DFT results

[PBEsol] HfCr4Se8 (space group P-3m1): calculated VBM–CBM gap = 0.00 eV
[PET-OMat-S (machine-learned potential)] FeRuPt4Ni4 (space group P4mm): lowest optical phonon frequency at Γ (imaginary shown as negative) = 43.66 cm^-1
[SevenNet-l3i5 (machine-learned potential)] TiMg6Se8 (space group Fm-3m) (remark: without LO-TO splitting): highest optical phonon frequency at Γ = 292 cm^-1
[r2SCAN+D3(BJ)] IrSnSe4 (space group P2/m): volumetric mass density = 7.826 g/cm^3, average nearest-neighbor distance = 2.522 Å, length of lattice vector a = 5.271 Å, b lattice parameter = 3.786 Å, c-axis lattice parameter = 6.665 Å, conventional unit cell angle β = 90.75 °
[HSE06] Sn3Ge2C7 (space group P3m1): calculated VBM–CBM gap = 0.00 eV
[PBEsol] Heusler AlCo2Nb (space group Fm-3m), uniaxial ε_[001] = -1.5%, ε_⊥ = 0: magnetization M = 0.49 μB/atom [expt.: unstrained AlCo2Nb (L2_1, Fm-3m): saturation moment per atom = 0.338 μB]
[SevenNet-l3i5 (machine-learned potential)] Ga2ZnMg6 (space group P-62m): K_0 = 46 GPa
[r2SCAN] HZn2PO5 (space group P-1): heat of formation = -1.96 eV atom⁻¹
[rev-vdW-DF2] ZrHf3S8 (space group R-3m): volume = 22.7 Å³/atom
[HSE06] AgSbF6 (silver hexafluoroantimonate) (space group Fm-3m): calculated direct band gap = 3.329 eV
[HSE06] Cu2SrBa3O6 (space group C2): calculated VBM–CBM gap = 0.48 eV
[r2SCAN+D3(BJ)] beta-InSe (space group P63/mmc), +1% biaxial strain in the (0001) plane: strain perpendicular to the (0001) plane = -0.693 %
[r2SCAN] ZnCdMg4S6 (space group P2/m): heat of formation = -1.35 eV atom⁻¹
[MACE-MPA-0 (machine-learned potential)] IrPtAg3Al5 (space group P4mm): volume = 15.6 Å³/atom
[vdW-DF3-opt1] In3RbI4 (space group Cmmm) (remark: doubtful): reciprocal of the direction-averaged inverse hole effective mass = 0.243 m₀
[HSE06] WMg4Te3O16 (space group C2), (001) plane strained biaxially by -1%: calculated direct band gap = 4.338 eV, strain energy = 2.128 meV per atom, mean in-plane normal stress in the tension-positive convention = -2.848 GPa